Computed values

With r2SCAN meta-GGA, we obtain for substitutional Ge complexed with a N interstitial defect in diamond cubic Si (Fd-3m, no. 227) (charge -1, C1 symmetry, local vibrational mode: the 2nd highest of 2) a harm. freq. of 668 cm-1, a harmonic frequency calculated in the 64-atom host supercell with one k-point of 683 cm-1 and a harmonic wavenumber after ¹⁴N → ¹⁵N isotopic substitution at the defect N atom of 664 cm-1.
Calculations on a H interstitial defect complexed with an O interstitial in quartz (SiO2) (P3221, no. 154) (charge +1, C1 symmetry, local vibrational mode: the highest of 3, mainly a stretch of O-H) with HSE06 at r2SCAN's lattice (remark: rough, as the stretch pulls hard on its neighbours) yield a harm. freq. of 3221 cm-1.